Simulation summary

Task: estimate the r2SCAN+U result for monoclinic Li₂Co(SO₄)₂.
Answer: K_0 55 GPa

Task: estimate the r2SCAN meta-GGA result for Na3SbO3 (space group I-43m).
Answer: energy above the hull (EAH) 0.0 meV atom⁻¹, cohesion energy 3.74 eV atom⁻¹, D_calc 3.74 g/cm3 and SOC-corrected formation energy -1.697 eV atom⁻¹

Task: estimate the r2SCAN with spin–orbit coupling result for Cd1 O2 Rb2 (space group Pbcn, #60).
Answer: valence-band spin splitting Δ_v 0.00 meV, valence-band spin-splitting coefficient α 0.00 eV Å, spin-splitting energy ΔE (CB) 0.00 meV and spin-splitting coefficient α_CB 0.00 eV Å

Q: What does r2SCAN meta-GGA give for Cu1 Pt1 Ta2 (space group Pmm2, #25)?
A: The mean atoms-in-molecules (AIM) charge on Ta is 0.80 e, the mean atoms-in-molecules (AIM) charge on Pt is -1.26 e and the mean atoms-in-molecules (AIM) charge on Cu is -0.34 e.